Simulation summary

V diffusion along the Σ7 (21-30)[0001] symmetric tilt grain boundary in hcp Ru / r2SCAN meta-GGA (remark: this method missed its lab check) / migration energy of the substitutional vanadium–ruthenium vacancy complex along [0001]: 1.45 eV / migration energy of the substitutional vanadium–ruthenium vacancy complex along [4$\bar{5}$10]: 2.30 eV / energy barrier for V interstitial or interstitialcy migration along [0001]: 0.96 eV